1. short-circuited Mo(110)/wurtzite Al0.67Sc0.33N(0001)/Mo(110) capacitor, 8 cation planes thick, ordered alloy with zigzag chains of the rarer cation, bcc Mo strained to fit the film, abrupt single-domain model, polarized from bottom to top, with one N vacancy in the layer of cation plane 5 from the bottom, one per 83 Å², neutral cell: r2SCAN+rVV10 (remark: not checked against measurements) distance of the closest scandium atom from the vacancy site in the optimised geometry 2.08 Å, distance of the closest aluminum atom from the vacancy site in the optimised geometry 1.92 Å